When AuInSeTe in R3m is calculated with PET-OMat-S (machine-learned potential), the shear modulus (VRH average) is 8.99 GPa, the VRH Young's modulus is 24.96 GPa, the elastic stiffness constant C<sub>11</sub> is 64.04 GPa, the elastic stiffness constant C<sub>12</sub> is 48.42 GPa, the elastic stiffness constant C<sub>13</sub> is 17.28 GPa and the elastic stiffness constant C<sub>33</sub> is 52.04 GPa.
We ran DFT (LDA) on the (001) surface of MgSiO3 in C2/m (11.0 Å film) and found that its ionisation energy is 6.32 eV.
We ran DFT (LDA) on the (11-20) surface of ordered Sn<sub>0.25</sub>Ge<sub>0.75</sub> in R3m (8.5 Å slab, dangling bonds saturated with H) and found that its CBM depth below vacuum is 3.77 eV.
We ran r2SCAN+D3(BJ)-ATM on MoW<sub>2</sub>Si<sub>4</sub>Ge<sub>2</sub> in C2 and found that its ΔE<sub>f</sub> is -0.18 eV per atom.
We ran MACE-MPA-0 (machine-learned potential) on a neutral In-site vacancy (V<sub>In</sub>) (site 2 of 5) in In<sub>7</sub>Au<sub>4</sub>Sb in Amm2 (24-atom supercell, elemental reference states) and found that its E<sub>f</sub> is 0.67 eV.
We ran DFT-PBE on substitutional Ge on the Si site (Ge<sub>Si</sub>) in C40 VSi<sub>2</sub> in P6<sub>2</sub>22 (x_Ge = 16.7%) and found that its DOS within ~0.4 eV of E<sub>F</sub> is 0.469 states/eV per atom.
When the (100) surface of GaCo<sub>2</sub>As in P2<sub>1</sub> (9.3 Å thick film) is calculated with DFT (LDA), the workfunction is 4.67 eV.
When MgZnRh4O8 in F-43m is calculated with DFT (LDA), the ΔE<sub>f</sub> is -1.39 eV per atom.
When zinc-blende AlAs in F-43m is calculated with DFT-PBEsol, the calculated largest spacing between adjacent energy levels near the Fermi level is 1.338 eV and the calculated HOMO-LUMO energy gap ΔE<sub>HL</sub> is 1.338 eV. Measurements on AlAs (F-43m) find a band gap of 2.16 eV (298 K).
We ran DFT-PBE on the (101) surface of Ni<sub>2</sub>B in I4/mcm (4.8 Å thick film) (remark: doubtful: it includes the strain energy of another functional's geometry) and found that its surface energy γ is 2.16 J m-2.
When the (110) surface of YPaO4 in I41/amd (7.5 Å film) is calculated with optB86b-vdW (remark: doubtful: it includes the strain energy of another functional's geometry), the surface energy γ is 1.50 J m-2.
When Cd3MgZn2S4Se2 in P3m1 is calculated with DFT-PBEsol, the energy of mixing ΔE<sub>mix</sub> (reference states: Cd<sub>3</sub>Zn<sub>3</sub>S<sub>4</sub>Se<sub>2</sub> and Cd<sub>3</sub>Mg<sub>3</sub>S<sub>4</sub>Se<sub>2</sub>, both in space group P3m1) is 13.45 meV per atom.
When a neutral O interstitial (O<sub>i</sub>) in HfSeTe in P3m1 (27-atom supercell, elemental reference states) is calculated with SevenNet-l3i5 (machine-learned potential) (remark: doubtful: it includes the strain energy of another functional's geometry), the E<sub>f</sub> is -1.51 eV.
We ran DFT-PBE on the (101) surface of L10 NiCu in P4/mmm (12.0 Å film) (remark: doubtful: it includes the strain energy of another functional's geometry) and found that its surface energy γ is 1.87 J m-2.
We ran PW91 on the (001) surface of bronze-phase TiO<sub>2</sub> (12.5 Å thick film) and found that its calculated E<sub>gap</sub> is 2.54 eV. Experiment gives TiO2 (TiO2 (B), C2/m) a band gap of 3.0 eV (n-type).
We ran DFT-PBE on the (111) surface of Tl in Im-3m (12.6 Å thick film) (remark: doubtful) and found that its surface energy γ is 0.24 J m-2. Experiment gives Tl (phase not stated) a mean surface energy of 0.56 J/m² (553 K).
We ran DFT-PBEsol on a neutral single vacancy (V<sub>Mg</sub>) in α-Mg (36-site supercell) and found that its DOS within ~0.4 eV of E<sub>F</sub> is 0.409 states/eV per atom.
We ran HSE06@PBE on Sb substituting for As (site 3 of 4) in Ga5PAs4 in Cm (1 in 12) and found that its calculated largest spacing between adjacent energy levels near the Fermi level is 1.270 eV and its calculated HOMO-LUMO energy gap ΔE<sub>HL</sub> is 1.270 eV. Experimentally, undoped GaP0.2As0.8 (alloy, F-43m) has a band gap of 1.65 eV (300 K, direct, electroreflectance).
When the (11-20) surface of TaGe<sub>2</sub>Sb in R3m (5.5 Å thick film) is calculated with PW91, the workfunction is 4.38 eV.
We ran DFT-PBEsol on a neutral Se vacancy in wurtzite CdSe in P63mc (36-atom cell) and found that its avg. 1NN radial relaxation around the defect (+ outward, − inward) is -0.310 Å and its largest displacement of a host atom is 0.748 Å.
When Al2PCl2Br in P2/m is calculated with PBE+D3(BJ), the unit-cell parameter a is 6.672 Å, the b-axis lattice constant is 3.745 Å and the c-axis lattice parameter is 12.86 Å.
We ran DFT-PBEsol on BeGePAs in R3m (remark: without LO-TO splitting) and found that its highest Γ-point phonon frequency is 549 1/cm.
When ordered Hf<sub>0.5</sub>Ti<sub>0.5</sub>Si<sub>2</sub> in F222 is calculated with DFT-PBE, the mean atomic volume is 15.3 Å³ per atom.
We ran DFT (LDA) on AlBP2 in P-4m2 and found that its mean atomic volume is 15.4 Å³ per atom.
We ran DFT-PBEsol on the (001) surface of W3GeSi5 in C2 (6.6 Å film) and found that its surface energy γ is 2.27 J m-2.
We ran DFT (LDA) on the (110) surface of zincblende GaSb in F-43m (8.8 Å thick film) and found that its CBM depth below vacuum is 4.32 eV. As measured, it has an electron affinity of 4.06 eV (single crystal, (110) face, photoelectric threshold minus gap).
When the (010) surface of Co<sub>4</sub>ZrCaSi<sub>4</sub> in C2/m (7.6 Å thick film) is calculated with DFT-PBE (remark: doubtful: it includes the strain energy of another functional's geometry), the surface energy γ is 2.13 J m-2.
We ran DFT-PBEsol on a neutral O interstitial in Zr3NbN4 in Cmmm (32-atom cell) and found that its DOS within ~0.4 eV of E<sub>F</sub> is 0.336 states/eV per atom.
When FeCo in Cmmm is calculated with DFT-PBE, the ΔE<sub>f</sub> is -0.01 eV per atom.
When an ultrathin sheet of ordered InSe<sub>0.5</sub>S<sub>0.5</sub> in P-3m1 (1-layer) is calculated with PBE+D3(BJ) (remark: doubtful), the CBM depth below vacuum is 4.36 eV.
When Cu<sub>2</sub>Pt in P-3m1 is calculated with DFT-PBEsol, the DOS within ~0.2 eV of E<sub>F</sub> is 0.375 states/eV per atom and the average Fermi velocity is 7.960 10⁵ m/s.
We ran DFT-PBE on substitutional S on the P site (S<sub>P</sub>) (next to 3 Zn and 6 Zr) in ZnZrP in P31m (substituted fraction x = 1/9) and found that its substitution energy is 0.73 eV.